Simulation summary

diffusion of the interstitial Al along the Σ3 (112)[1-10] symmetric tilt grain boundary in rock-salt TiN
functional: RPBE
remark: not checked against measurements
E_segr vs the same defect in bulk TiN (<0 = bound): -6.85 eV